Formula, Symmetry, System, Method, Remark, "Equilibrium Ea for interstitial diffusion from the ground-state site, W-rich [eV]", "Equilibrium Ea for interstitial diffusion from the ground-state site, C-rich [eV]"
W2C, P-31m, "Au impurity, Δμi ≤ 0 and vacancy E_f ≥ 0 as the only bounds on the rich limits, no limits from other compounds", PBEsol on r2SCAN geometries, not checked against measurements, 4.73, 4.84